amorphous InGaO_x (In/Ga = 2/1), In atom (bonded to 5 O and 1 H; to 6 O without the defect; 2.12 Å from the defect) at an O vacancy holding one H (charge +1; as H on metal; the missing O was bonded to 2 In and 2 Ga; nearest metals In at 1.9 Å, Ga at 2.0 Å, In at 2.1 Å, Ga at 2.9 Å and Ga at 3.6 Å)
functional: r²SCAN
remark: not checked against measurements; a learned potential made the glass; includes a lasting rearrangement of the glass; without the cell's charged background, about 0.2 eV higher per unit of positive charge; with the core hole its sign may differ
initial-state In 1s core-level shift (CLS) from the mean In binding energy in the defect-free film: -0.07 eV
initial-state In 1s core-level shift (CLS) from the same atom's binding energy in the pristine structure: 0.33 eV

amorphous InGaO_x (In/Ga = 1/2), O atom (bonded to 1 In and 2 Ga; 3.00 Å from the defect) at interstitial H (charge -1; as a hydroxyl; nearest metals Ga at 2.5 Å, In at 2.7 Å, Ga at 2.8 Å, Ga at 3.0 Å and In at 3.1 Å)
functional: HSE06 on r2SCAN geometries
remark: such values missed their lab check; a learned potential made the glass; metals trap two of the electrons, and in HSE06 such forms are almost never as stable as charge +1
nuclear quadrupole coupling constant C_Q of ¹⁷O: 5.48 MHz

a shorted capacitor of wurtzite Ga0.67Sc0.33N (0001) between Hf(0001) electrodes, 8 cation planes thick, ordered alloy with zigzag chains of the rarer cation, hcp Hf strained to fit the film, single domain
functional: LDA on r2SCAN+rVV10 geometries
remark: the same calculation in HSE06 missed its lab check; an interface reacted; rough, as the potential in the film isn't linear
conduction-band offset from the electrode Fermi level (P away from the interface): 0.73 eV
electron Schottky barrier height with polarization pointing toward the interface: 1.09 eV
EF − EV at the interface that the polarisation points away from: 2.30 eV
φBp at the interface where P points from the film into the electrode: 1.94 eV

MFM capacitor at V = 0 (film: Pca21 Hf₀.₅Zr₀.₅O₂ (001), both electrodes: TaN (111) with Ta termination), 8 cation planes thick, ordered alloy, rock-salt TaN strained to fit the film, abrupt single-domain model, polarization counted from cubic fluorite, with 1 O added for each outermost cation at its top interface, polarized away from the top interface, at the interface that the polarization points away from
functional: r2SCAN+rVV10
remark: not checked against measurements
distance between the film's outermost cation plane and the first electrode plane: 2.98 angstrom
electrode rumpling (first atomic layer): 0.29 angstrom
net Bader charge on the half of the electrode adjacent to the interface: 12.18 e/nm²
average Bader charge of the film's outermost O atoms: -1.31 e
Δz_max of the film's O beyond its outermost cations: 1.96 angstrom

HfO₂ (hafnium oxide) (#29), Ti_{Hf}–Zr_{Hf} pair, charge +1, spin 1/2, about C1 symmetry, nucleus: Zr with 7 O at 2.01 to 2.51 Å, part of the defect, 4.68 Å from the atom with the most spin
functional: r2SCAN on HSE06 geometries
remark: hardly checked against measurements for such a metal; a lower, rearranged state exists; the isotropic part is numerically unsure by about 3 MHz; the electron may be partly the host's own; the isotropic part lacks core polarization; in a test radical the isotropic part was over 25% off the all-electron value
isotropic hyperfine parameter a for zirconium-91: 0.17 MHz

aqueous conversion of [Sc(C2O4)2(H2O)3]⁻ (pentagonal bipyramidal, singlet, ligand bound by 4 carboxyl O) to [Sc(C2O4)2(H2O)2]⁻ (octahedral, singlet, ligand bound by 4 carboxyl O), balanced by liquid water; ligand, in any protonation state: oxalate
functional: r2SCAN-D4/SMD//B3LYP-D4 with no outer waters
remark: not checked against measurements
standard ΔG at 25 °C: 3.6 kJ mol⁻¹

amorphous InGaO_x (In/Ga = 1/1), O atom (bonded to 4 Ga; 3.16 Å from the defect) at an O vacancy (charge 0; the missing O was bonded to 1 In and 2 Ga; nearest metals In at 1.3 Å, Ga at 1.6 Å, In at 3.5 Å, Ga at 3.5 Å and Ga at 3.5 Å)
functional: r²SCAN
remark: not checked against measurements; a learned potential made the glass; includes a lasting rearrangement of the glass; with the core hole its sign may differ
initial-state O 1s core-level shift (CLS) from the mean O binding energy in the defect-free film: 0.20 eV
initial-state O 1s core-level shift (CLS) from the same atom's binding energy in the pristine structure: -0.36 eV

w-aluminum nitride, C_{N}–Zn_{Al} pair, charge -1, spin 1/2, about C3v symmetry, nucleus: Al with 4 N at 1.85 to 1.90 Å, 3.74 Å from the atom with the most spin, mean of 6 alike
functional: HSE
²⁷Al CQ: -3.95 MHz
quadrupolar asymmetry parameter ηQ: 0.38
net spin within the atom's Voronoi cell: -0.001 electrons

gaseous SnHF, name: fluorohydridotin
functional: binary-encounter-Bethe (BEB) theory on G0W0 levels//ωB97X-D3(BJ)
remark: not checked against measurements
electron-impact TICS at 70 eV: 5.61 Å²
electron-impact TICS at 100 eV: 5.42 Å²
electron-impact TICS at 200 eV: 4.31 Å²
electron-impact TICS at 500 eV: 2.56 Å²
electron-impact TICS at 1000 eV: 1.56 Å²

CH₃CH₂OH* → CH₂CH₂OH* + H* on Ru(0001) precovered with 4.9 C₂H₅/nm², lateral cell area: 1.02 nm²
functional: harmonic transition-state theory on optB88-vdW//rev-vdW-DF2
remark: the same calculation in rev-vdW-DF2 missed its lab check on clean surfaces' barriers; the layer has a lower arrangement that the search missed; the search may have missed a lower arrangement of the layer
decadic logarithm of the forward rate coefficient in s⁻¹ at 200 °C: 2.1
decadic logarithm of the forward rate coefficient in s⁻¹ at 300 °C: 3.8
decadic logarithm of the forward rate coefficient in s⁻¹ at 400 °C: 5.0
common logarithm of the rate constant of the back reaction in s⁻¹ per site, at 300 °C and unit coverages: 5.9
decadic logarithm of the reactive sticking coefficient at 300 °C in the absence of blocking by the layer: -7.6

gas-phase dissociation W(vtms)(CO)4⁺ (rearranged) → W(vtms)(CO)3 + CO⁺, vtms: vinyltrimethylsilane
functional: ωB97M-V//ωB97X-D3(BJ)
remark: not checked against measurements
dissociation energy (T = 0 K): 8.66 eV

clean (100)-oriented TiN surface, Co atom (in C6H5CoO; bonded to 6 C, and to Ti of the surface) of the adsorbed product of the step CoCp(CO)2 → Co(C5H5)(CO)* + CO*, 0.86 nm⁻² coverage
functional: r2SCAN ΔSCF on r2SCAN+rVV10 geometries
remark: its lab check passed, but had no case like this; its calibration, in a metal, may not carry over; the product may have lower forms; less sure for a transition metal in a compound
EB(Co 2p3/2) (EF = 0, calibrated to one experimental line): 778.79 eV

H-terminated Si(110) (one H per top-layer Si atom), F atom (in C5H3F6O2; bonded to C; one of 6 alike) of reacted hexafluoroacetylacetone (enol) (turned into C5H3F6O2 (with H from the slab, on Si)), 0.80 nm⁻² coverage
functional: PBEsol ΔSCF on r2SCAN+rVV10 geometries
remark: not checked against measurements; other products may be lower
ΔEB(F 1s) vs. F bonded to C in gas-phase Hhfac, mean of 6 alike atoms: -1.49 eV

amorphous In-Ga-Zn-O (In:Ga:Zn = 3:2:1), O atom (bonded to 2 In and 1 Zn; to 2 In and 2 Zn without the defect; 2.84 Å from the defect) at interstitial H (charge +1; as a hydroxyl; nearest metals Ga at 2.4 Å, Zn at 2.4 Å, Zn at 2.6 Å, In at 2.6 Å and In at 2.7 Å)
functional: r²SCAN
remark: such values missed their lab check; a learned potential made the glass
nuclear quadrupole coupling constant C_Q of ¹⁷O: 4.87 MHz
ηQ: 0.22

monoclinic zirconia, Cl_{O}–Sr_{Zr} pair, defect charge -1, O site with CN = 3, host d(O–Zr) = 2.05–2.16 Å
functional: r²SCAN
remark: such values missed their lab check
oxygen 1s initial-state chemical shift in binding energy, referenced to the perfect host and averaged over the 2 atoms in the highest-valued of 3 distinct sets located 3.5 Å from the centre of the defect: -0.22 eV
initial-state O 1s core-level binding-energy shift relative to the perfect crystal (single atom 3.9 Å from the defect center, lower value of the 2 inequivalent sites at that distance): -0.29 eV
initial-state ΔEB(O 1s) w.r.t. perfect crystal (one atom at r = 3.9 Å from defect center, higher-valued of 2 site types at this r): -0.09 eV
ΔEB(O 1s) w.r.t. perfect bulk (initial-state approx., 1 atom, 5.3 Å from defect center): -0.34 eV

the reaction Ti(CH3)2Cp2* → Ti(CH2)(CH3)Cp2* + H* on Si-terminated C54-TiSi2(111) precovered with 3.9 N(CH3)2 per nm², 1.82 nm² cell
functional: optB88-vdW//rev-vdW-DF2
remark: the same calculation in rev-vdW-DF2 missed its lab check on clean surfaces' barriers; the barrier may be too high, as the path starts above the reactants' lowest state; the layer rearranges into a higher form than its reference, and a lower one may exist; the search may have missed a lower arrangement of the layer; only an estimate, as no saddle converged
forward barrier Ea,fwd, referenced to the adsorbed reactant: 2.19 eV
transition-state energy referenced to the vapor-phase reactant: 1.42 eV
change in transition-state energy from the clean surface, with both energies relative to the gas: 1.60 eV

amorphous Ga-Zn oxide (Ga:Zn = 1:5), Ga atom (bonded to 4 O; 2.62 Å from the defect) at interstitial H (charge +1; as a hydroxyl; nearest metals Ga at 2.4 Å, Zn at 2.4 Å, Zn at 2.5 Å, Ga at 2.6 Å and Zn at 2.7 Å)
functional: r²SCAN
remark: not checked against measurements; a learned potential made the glass; without the cell's charged background, about 0.2 eV higher per unit of positive charge; with the core hole its sign may differ
initial-state Ga 1s core-level shift (CLS) from the mean Ga binding energy in the defect-free film: -0.07 eV
initial-state Ga 1s core-level shift (CLS) from the same atom's binding energy in the pristine structure: 0.03 eV

adatom of phosphorus on the NiAl(100) surface terminated by aluminum atoms, 1.5 P atoms per nm², energetically preferred site
functional: rev-vdW-DF2
maximum host-atom displacement: 0.13 angstrom
host-lattice strain energy: 0.04 eV

near-interfacial nitrogen vacancy in the Al₂O₃/GaN(0001) system, 4.1 Å into the GaN from its (0001) gallium-face interface with Al₂O₃ (interface 1)
functional: TASK
remark: one site in one model; a metastable level in HSE06; the same calculation in HSE06 missed its lab check
thermodynamic charge transition level ε(+3/+2) referenced to the GaN valence band maximum: 0.03 eV

interstitial H in amorphous In-Sn-Zn-O with an In:Sn:Zn atomic ratio of 1:1:1, q = 0, H–Zn = 1.72 Å, H–In = 2.45 Å, nearest O at 2.32 Å from H
functional: r²SCAN
remark: a learned potential made the glass
H Bader charge: -0.16 e

rutile germanium dioxide, N_{O}–N_{O} pair, q = +1, S = 1/2, approximately C1 symmetry
functional: PBEsol on HSE06 geometries
remark: this charge is never the stable one
net spin magnetization summed over all Ge sites: 0.04 electrons
net spin magnetization summed over all N sites: 0.72 electrons
net spin magnetization summed over all O sites: 0.23 electrons

amorphous Ga-Zn oxide (Ga:Zn = 2:1), O atom (bonded to 1 Ga and 2 Zn; 2.75 Å from the defect) at an O vacancy holding two H (charge 0; as two H on metals; the missing O was bonded to 2 Ga and 1 Zn; nearest metals Ga at 2.0 Å, Zn at 2.0 Å, Ga at 2.3 Å, Ga at 3.2 Å and Ga at 3.2 Å)
functional: r²SCAN
remark: not checked against measurements; a learned potential made the glass; with the core hole its sign may differ
initial-state O 1s core-level shift (CLS) from the mean O binding energy in the defect-free film: -0.58 eV
initial-state O 1s core-level shift (CLS) from the same atom's binding energy in the pristine structure: -0.35 eV

3R-molybdenum disulfide, point defect Gd_{Mo}
functional: HSE
remark: the carriers may be the host's own; not checked against measurements; 4f levels left out
E(−/2−) - E_VBM: 0.63 eV
E_CBM - E(−/2−): 0.67 eV

N interstitial at the Σ5 (310)[001] symmetric tilt GB in fcc Cu, one N per 0.20 nm² of grain boundary, 0 K tensile test along the boundary normal without Poisson contraction, 40-site bicrystal, smallest width 3.6 Å, boundary separation 12 Å, strain referenced to the pristine bicrystal length, tensile positive
functional: RPBE
tensile stress at 0% strain: -3.3 GPa
tensile stress at 3% strain: 1.0 GPa
tensile stress at 6% strain: 4.8 GPa
tensile stress at 9% strain: 6.6 GPa
tensile stress at 12% strain: 8.6 GPa
tensile stress at 13.5% strain: 9.3 GPa